At the r2SCAN+rVV10 level, the reaction O-Si(SiCl3)Cl2* + H2O + H2O → O-Si(SiCl3)Cl(OH)* + HCl + H2O (co-reactant's ligand exchange; following O-H* + Si2Cl6 → O-Si(SiCl3)Cl2* + HCl; the grafted Si is bonded to one O of the surface; SiCl3 = trichlorosilyl) on α-cristobalite SiO2(101) with 4.9 single silanols per nm² (1.63 nm² cell) (remark: this method missed its lab check on barriers) shows an activation barrier relative to the adsorbed state of 0.57 eV, an apparent barrier referenced to separated reactants of -0.63 eV, an E$_b$,rev referenced to the adsorbed products of 0.19 eV and an E$_a$,overall incl. desorption (largest energy increase from any state to a later one) of 1.25 eV.
At the ωB97M-V//r2SCAN+rVV10 level, the reaction Hf(NEtMe)4 → Hf(NEtMe)3* + NEtMe* (opening one of the surface's Si-Si bonds; Hf(NEtMe)4 = tetrakis(ethylmethylamido)hafnium) on Si(100)-(2×1), with one H on each dimer atom (1.18 nm² cell) (remark: r2SCAN+rVV10 missed its lab check on barriers; crowded by its periodic images) shows an activation energy from the adsorbed state of 1.25 eV and a transition-state energy referenced to the reactants at infinite separation of 0.25 eV.